Simulation summary

At the DFT (r2SCAN) level, molybdenum at the vanadium position in GaRuV [I4mm, tetragonal] (1 in every 9 substituted) shows a lattice constant a of 3.011 Å, a lattice constant c of 9.003 Å, a mean distance from the doped site to its 14 nearest neighbours of 2.787 Å and a change in volume per atom of 0.770 %.
At the DFT (r2SCAN) level, Hg substituting for Al in Ga2AlAsSe3 [Cm] (1 in 6) shows a lattice constant a of 13.21 Å, a lattice constant b of 3.875 Å, a lattice constant c of 6.866 Å, a mean distance from the doped site to its 4 nearest neighbours of 2.642 Å and a change in volume per atom of 0.844 %.
At the r²SCAN+D3(BJ) level, antimony at the selenium position (next to 3 Zr) in Sn3ZrS6Se2 [P3m1, trigonal] (1 in every 6 substituted) shows a lattice constant a of 3.691 Å, a lattice constant c of 24.34 Å, a mean distance from the doped site to its 3 nearest neighbours of 2.960 Å and a change in volume per atom of 0.611 %.
At the hybrid DFT (HSE06) level, Pb5Se3Te2 [Immm, orthorhombic] shows a lattice constant a of 4.458 Å, a lattice constant b of 6.331 Å, a lattice constant c of 22.31 Å, a density of 8.060 g/cm³, a mean distance to the nearest neighbour of 3.112 Å and a shortest distance between two atoms of 3.065 Å.
At the DFT (r2SCAN) level, Ti5NbSi6 [Immm, orthorhombic] shows a lattice constant a of 3.592 Å, a lattice constant b of 4.283 Å and a lattice constant c of 22.82 Å.
According to DFT (r2SCAN), Mg substituting for Fe in Cs4Fe2O5 [C2/c] (1 in 8) (remark: not the ground state) has a lattice constant a of 7.441 Å, a lattice constant b of 18.17 Å, a lattice constant c of 7.709 Å, a mean distance from the doped site to its 4 nearest neighbours of 1.982 Å and a change in volume per atom of -0.054 %.
According to DFT (r2SCAN), AlGaIn6N8 [Cm, monoclinic] has a lattice constant a of 12.68 Å, a lattice constant b of 3.427 Å and a lattice constant c of 11.95 Å.
At the DFT (r2SCAN) level, silicon at the gallium position in Al2GaScN4 [Cmmm, orthorhombic] (1 in every 4 substituted) shows a lattice constant a of 5.955 Å, a lattice constant b of 8.374 Å, a lattice constant c of 2.968 Å, a mean distance from the doped site to its 6 nearest neighbours of 1.937 Å and a change in volume per atom of -1.758 %.